Ca3SiBr3 in Pm-3m by DFT-PBEsol → mass per unit volume 3.17 g/cc, density of states at the Fermi energy 0.59 per eV per atom
LiAgSn2Te3 in R3m by DFT-r2SCAN → mass per unit volume 6.03 g/cc, signed distance to the hull of all other phases (positive above) 27 meV atom⁻¹, cohesive energy (E_coh) 2.94 eV/atom
SrSnN2 in I-42d by DFT-r2SCAN → mass per unit volume 5.72 g/cc, signed distance to the hull of all other phases (positive above) -27 meV atom⁻¹, cohesive energy (E_coh) 4.15 eV/atom
LiVWO6 in R3 by r2SCAN+rVV10 → mass per unit volume 5.81 g/cc, signed distance to the hull of all other phases (positive above) 36 meV atom⁻¹, cohesive energy (E_coh) 5.98 eV/atom
Li2SnGeO4 in I-42m by DFT-r2SCAN → mass per unit volume 4.73 g/cc, cohesive energy (E_coh) 4.50 eV/atom
CdIn3Sb4 in P-43m by DFT-PBEsol → mass per unit volume 5.74 g/cc, density of states at the Fermi energy 0.38 per eV per atom
K2PdC6Sb2 in P-3m1 by r2SCAN+rVV10 → mass per unit volume 4.13 g/cc, signed distance to the hull of all other phases (positive above) 53 meV atom⁻¹, cohesive energy (E_coh) 5.49 eV/atom, density of states at the Fermi energy 0.32 per eV per atom
IrSb2 in P21/c by DFT-r2SCAN → mass per unit volume 10.78 g/cc, signed distance to the hull of all other phases (positive above) -76 meV atom⁻¹, cohesive energy (E_coh) 4.51 eV/atom [lab value: density = 10.98 g/cm³ (300 K)]
CaCu5-type YFe5 by DFT-r2SCAN → mass per unit volume 6.80 g/cc, signed distance to the hull of all other phases (positive above) 21 meV atom⁻¹, cohesive energy (E_coh) 4.57 eV/atom, density of states at the Fermi energy 0.81 per eV per atom
K2CuP in Cmcm by r2SCAN+rVV10 → mass per unit volume 2.82 g/cc, signed distance to the hull of all other phases (positive above) -30 meV atom⁻¹, cohesive energy (E_coh) 2.81 eV/atom
Na2Li3Hg3 in P63/mcm by r2SCAN+rVV10 → mass per unit volume 6.30 g/cc, signed distance to the hull of all other phases (positive above) 104 meV atom⁻¹, cohesive energy (E_coh) 1.35 eV/atom, density of states at the Fermi energy 0.41 per eV per atom
CaSnTe2 in Pm by r2SCAN+rVV10 → mass per unit volume 5.35 g/cc, signed distance to the hull of all other phases (positive above) 10 meV atom⁻¹, cohesive energy (E_coh) 3.77 eV/atom
PaPtSn in F-43m by DFT-PBEsol → mass per unit volume 12.59 g/cc, density of states at the Fermi energy 1.31 per eV per atom
MgPtIr2O6 in Cmmm by DFT-r2SCAN → mass per unit volume 10.34 g/cc, cohesive energy (E_coh) 5.05 eV/atom, density of states at the Fermi energy 0.329 per eV per atom
Li2BaBi2 in P4/nmm by DFT-r2SCAN → mass per unit volume 6.66 g/cc, signed distance to the hull of all other phases (positive above) -20 meV atom⁻¹, cohesive energy (E_coh) 2.78 eV/atom, density of states at the Fermi energy 0.40 per eV per atom
ZrNiPd2 in P4/mmm by DFT-PBEsol → mass per unit volume 10.24 g/cc, density of states at the Fermi energy 0.24 per eV per atom